DFT results

- Li2FeCrO4 (Imma): r2SCAN+U mass density 4.33 g/cm^3, ΔE vs. competing phases 14 meV/atom
- BaSrOI₂ (C2/m): r2SCAN mass density 4.78 g/cm^3, ΔE vs. competing phases 13 meV/atom, cohesive energy per atom 4.27 eV atom⁻¹
- SmZr₂N₃ (C2/m): r2SCAN mass density 7.86 g/cm^3, ΔE vs. competing phases 36 meV/atom, density of states at the Fermi level 0.26 per eV per atom
- LuNb₃O₆ (P6₃22): r2SCAN mass density 7.29 g/cm^3, ΔE vs. competing phases -24 meV/atom, cohesive energy per atom 7.01 eV atom⁻¹
- PbGe₇O₁₆ (P2): HSE06 mass density 4.14 g/cm^3, ΔE vs. competing phases 72 meV/atom
- AgTaMoS₄ (P2/m): r2SCAN+rVV10 mass density 6.62 g/cm^3, ΔE vs. competing phases 15 meV/atom, cohesive energy per atom 5.19 eV atom⁻¹
- BaCaSi (P4/nmm): optB86b-vdW mass density 3.49 g/cm^3, ΔE vs. competing phases -28 meV/atom, density of states at the Fermi level 0.03 per eV per atom
- PbSnTa₂S₄ (P3m1): r2SCAN+rVV10 mass density 7.97 g/cm^3, ΔE vs. competing phases 79 meV/atom, cohesive energy per atom 5.37 eV atom⁻¹, density of states at the Fermi level 0.45 per eV per atom